DFT results

formula & symmetry & system & theory & remark & result \\
\hline
(2×1)-reconstructed Ge(100) surface with each dimer atom capped by one H & - & Si atom (in Cl5Si2; bonded to 3 Cl and Si) of the adsorbed product of the step Ge-H* + Si2Cl6 → Ge-Si(SiCl3)Cl2* + HCl (SiCl3 = trichlorosilyl), surface coverage 0.78 nm⁻² & HSE06 ΔSCF on r2SCAN+rVV10 geometries & not checked against measurements; the product may have lower forms & core-level Si 2p3/2 binding-energy shift (relative to Si bonded to 3 Cl and Si in gaseous Si2Cl6) -1.77 eV \\
Q³ α-cristobalite SiO₂(101) surface (4.9 SiOH nm⁻²) & - & band of the antisymmetric C-H stretch of CH2 bonded to C and O (the lower in wavenumber of 2 such; one mode per cell) at the reacting site after the step O-HfCl3* + glycol → O-HfCl2(OCH2CH2OH)* + HCl (earlier: HfCl4 binds at O-H and loses Cl as HCl), computational cell 1.6 nm² in area & r2SCAN+rVV10 & not checked against measurements; the product may have lower forms & infrared intensity (per cell, field normal to the surface) 7.3 km/mol \\
amorphous gallium zinc oxide with an atomic Ga:Zn ratio of 1:1 & - & Zn atom (bonded to 5 O; 2.49 Å from the defect) at interstitial H (charge -1; as a hydroxyl; nearest metals Ga at 2.4 Å, Zn at 2.5 Å, Zn at 2.5 Å, Ga at 2.8 Å and Ga at 3.0 Å) & LAK on r2SCAN geometries & such values missed their lab check; a learned potential made the glass; metals trap two of the electrons; the sign means little, as η is near 1 & quadrupole coupling C_Q of ⁶⁷Zn 14.0 MHz \\
amorphous MgSiO3 & - & reaction Si-O + HCl → Si-Cl + H-O of one molecule with one Si-O bond, at one 1.55 Å bond picked for a low transition state, with the attacked Si bonded to 4 O, and the leaving O to 1 Si and 1 Mg at an angle of 151° to the bond & r2SCAN+rVV10 & this method missed its lab check on reaction energies; a learned potential made the glass; other bonds change too; the search is unsure in glasses with a metal; the molecule falls apart with no barrier; the attacked bond doesn't fully break & reaction energy (from the free gas and the empty glass, negative if favourable) 0.29 eV \\
tetragonal PbTiO₃ & P4mm & substitutional platinum impurity at the lead site & r2SCAN with HSE06 band edges & a charge may not be stable; such peaks were too low in GaN & emission peak if radiative (electron capture at charge +1) 1.91 eV \\
InAlP2 (P-4m2) with Ge on 6.25% of the P sites (1.4×10²¹ cm⁻³) & - & ordered alloy, periodic array of neutral dopants, at the undoped r2SCAN lattice, no spin-orbit coupling & HSE06 on r2SCAN geometries & not checked against measurements; unreliable, as the coarse k-mesh may polarize the carriers falsely; its carriers are neither clearly free nor bound & spin splitting of the conduction band edge (minority minus majority) 0.023 eV \\
monoclinic HfO2 & P21/c & W on Hf's site next to interstitial O, charge -1, spin 1/2, about C1 symmetry, nucleus: Hf with 7 O at 2.03 to 2.32 Å, 3.4 Å from the atom with the most spin, mean of 2 alike & DD-PBE0 on HSE06 geometries & - & net spin on the atom (in its Voronoi cell) 0.002 electrons \\
pristine MgO(100) surface & - & reaction Mg(SCH3)* + CH3SH(g) → Mg(SCH3)2* + H* (on O) at a top Mg atom (originally bonded to 5 O), periodic surface cell, 1.41 nm² in area & rev-vdW-DF2//r2SCAN+rVV10 & not checked against measurements; a state may be metastable & reaction energy of the ligand's uptake -0.07 eV \\
PtAl₂ & Fm3̄m & substitutional osmium impurity at the platinum site & r²SCAN & - & Bader charge of Os -4.77 e; magnetic moment of Os 0 μB; relaxation volume -0.4 Å³; shortest Os-Al distance 2.51 Å \\
bare cubic TaN(100), distorted & - & surface Ta atom (bonded to 5 N, and to F of the adsorbate; 0.5 Å below the adsorbate-free surface's top heavy atom) beside reacted CF3 (split into CF2 (on Ta) and F (on Ta)), coverage 0.65 per nm² & PBEsol ΔSCF on r2SCAN+rVV10 geometries & its lab check passed, but had no case like this; the thin slab distorts; the surface is metastable, as it has a lower form; the slab is probably too thin, so it may be 0.4 eV off; other products may be lower & core-level Ta 4f7/2 binding-energy shift (relative to the substrate's own line) 0.22 eV \\
elementary step Rh(CH₂CHCH₂)(CO)₂* → Rh(CH₂CCH₂)(CO)₂* + H* on the Rh-precovered (20.2 per nm²) Si-terminated RhSi(011) surface of MnP type, axes b < a < c & - & slab area 1.58 × 10⁻¹⁴ cm² per cell & optB88-vdW//rev-vdW-DF2 & the same calculation in rev-vdW-DF2 missed its lab check on clean surfaces' barriers; an adsorbed state may be short-lived; it may split as it lands; the surface itself rearranges & activation barrier from the adsorbed reactant 0.91 eV \\
aqueous [Zr(C3H7NO2)(OH)4(H2O)] & - & distorted octahedral, singlet, ligand bound by 1 carboxyl O, protonated at amine N; ligand, in any protonation state: β-alaninate & ωB97M-V/SMD//B3LYP-D4 with no outer waters & - & intrinsic atomic orbital charge on Zr 1.69 e; intrinsic atomic orbital charge on the β-alaninate ligand 0.19 e; mean intrinsic atomic orbital charge per hydroxide ligand -0.51 e; intrinsic atomic orbital charge on the water ligand 0.15 e; intrinsic atomic orbital charge on the most positive H 0.432 e \\
amorphous gallium zinc oxide with an atomic Ga:Zn ratio of 2:1 & - & O atom (bonded to 2 Ga and 1 Zn; 3.85 Å from the defect) at interstitial H (charge +1; as a hydroxyl; nearest metals Ga at 2.3 Å, Zn at 2.4 Å, Ga at 2.5 Å, Ga at 2.5 Å and Zn at 2.6 Å) & LAK on r2SCAN geometries & such values missed their lab check; a learned potential made the glass & quadrupole coupling C_Q of ¹⁷O 5.45 MHz \\
reaction Al(acac)(CH3)2* → Al(acac)(CH3)* + CH3* on Al/Ru-terminated RuAl(110) & - & acac: acetylacetonate & rev-vdW-DF2 & this method missed its lab check & activation barrier from the adsorbed reactant 0.04 eV; energy of the transition state relative to the gas-phase reactant -2.37 eV \\
Co monomer at an A step (square microfacet) on Ru(0001) & - & - & RPBE & the same calculation in r2SCAN+rVV10 missed its lab check on metal adatoms & adsorption energy at the step's foot, from the free atom (negative if bound) -4.287 eV \\
gas-phase adduct of WBr₅ with SiH₃N(CH₃)₂ preceding ligand exchange to W(N(CH₃)₂)Br₄ and SiH₃Br & - & doublet state & r2SCAN-D4//ωB97X-D3(BJ) & not checked against measurements; strong spin-orbit coupling is left out & enthalpy at 298 K relative to the separated reactants -55.0 kJ/mol \\